Calculated properties

BaZn2(SeO3)2Cl2 (space group R-3m) by r2SCAN → effective hole mass parallel to the ab plane 10 m_e, hole effective mass along c 0.64 m_e